Simulation summary

bare rutile GeO2(110), reaction Ge* + 2 Al(CH3)3(g) → [2 Al in Ge's place, with 2 CH3 adsorbed]* + Ge(CH3)4(g) at a top Ge atom (originally bonded to 5 O), 1.43 nm² cell
functional: RPBE//r2SCAN+rVV10
remark: not checked against measurements; a state may be metastable; sensitive to the slab's thickness
conversion reaction energy: -7.39 eV